According to r²SCAN, Gd₃Al₅O₁₂ (gadolinium aluminium garnet) [No. 230] has a vibrational free energy (50 K) of 78 meV/atom, a vibrational free energy (100 K) of 77 meV/atom, a vibrational free energy (200 K) of 71 meV/atom, a vibrational free energy (298 K) of 58 meV/atom, a vibrational free energy (600 K) of -14 meV/atom and a vibrational free energy (1000 K) of -164 meV/atom.
At the r²SCAN level, double perovskite Sr₂YOsO₆ shows a vibrational free energy (50 K) of 57 meV/atom, a vibrational free energy (100 K) of 55 meV/atom, a vibrational free energy (200 K) of 43 meV/atom, a vibrational free energy (298 K) of 23 meV/atom, a vibrational free energy (600 K) of -76 meV/atom and a vibrational free energy (1000 K) of -263 meV/atom.
At the r2SCAN+rVV10 level, Na₃TlBr₆ [No. 14] shows a vibrational free energy (50 K) of 17 meV/atom, a vibrational free energy (100 K) of 8 meV/atom, a vibrational free energy (200 K) of -23 meV/atom, a vibrational free energy (298 K) of -66 meV/atom, a vibrational free energy (600 K) of -243 meV/atom and a vibrational free energy (1000 K) of -538 meV/atom.
According to r2SCAN+rVV10, KTbS₂ [No. 166] has a vibrational free energy (50 K) of 31 meV/atom, a vibrational free energy (100 K) of 28 meV/atom, a vibrational free energy (200 K) of 9 meV/atom, a vibrational free energy (298 K) of -20 meV/atom, a vibrational free energy (600 K) of -152 meV/atom and a vibrational free energy (1000 K) of -387 meV/atom.
At the r²SCAN level, RuAsO₄ [No. 109] shows a vibrational free energy (50 K) of 75 meV/atom, a vibrational free energy (100 K) of 75 meV/atom, a vibrational free energy (200 K) of 69 meV/atom, a vibrational free energy (298 K) of 56 meV/atom, a vibrational free energy (600 K) of -17 meV/atom and a vibrational free energy (1000 K) of -168 meV/atom.
At the r²SCAN level, Na2ThF6 [P321] shows a vibrational free energy (50 K) of 43 meV/atom, a vibrational free energy (100 K) of 40 meV/atom, a vibrational free energy (200 K) of 25 meV/atom, a vibrational free energy (298 K) of 1 meV/atom, a vibrational free energy (600 K) of -114 meV/atom and a vibrational free energy (1000 K) of -324 meV/atom.
According to r2SCAN+rVV10, Cr₃MoSe₈ [No. 6] has a vibrational free energy (50 K) of 35 meV/atom, a vibrational free energy (100 K) of 32 meV/atom, a vibrational free energy (200 K) of 16 meV/atom, a vibrational free energy (298 K) of -11 meV/atom, a vibrational free energy (600 K) of -136 meV/atom and a vibrational free energy (1000 K) of -360 meV/atom.
According to r²SCAN, Ba₂Mg₂B₂TeO₁₀ [No. 64] has a vibrational free energy (50 K) of 83 meV/atom, a vibrational free energy (100 K) of 81 meV/atom, a vibrational free energy (200 K) of 73 meV/atom, a vibrational free energy (298 K) of 57 meV/atom, a vibrational free energy (600 K) of -23 meV/atom and a vibrational free energy (1000 K) of -181 meV/atom.